reaction Mo(CH2CHCH2)Cp(CO)2* + H* → Mo(CH2CHCH2)(CO)2* + CpH* on Mo(111) | RPBE//rev-vdW-DF2 (remark: this method puts whole depositions too far uphill) | energy of reaction with all species adsorbed separately: -0.35 eV
the reaction CHCCHC* → CHCCH* + C* on Rh(100) | optB88-vdW//rev-vdW-DF2 (remark: not checked against measurements) | energy of reaction with all species adsorbed separately: -0.30 eV